Simulation summary

ZrF4 [P21/c] by PET-MAD corrected by r2SCAN, by classical dynamics (remark: an upper limit) -> base-10 logarithm of the fluorine tracer diffusion coefficient (or its upper limit) in the pristine crystal at 800 K from molecular dynamics using a DFT-corrected interatomic potential -8.62 cm²/s, log₁₀ σ_F (ionic, 800 K, perfect crystal, value or upper limit) -3.45 log₁₀ of S/cm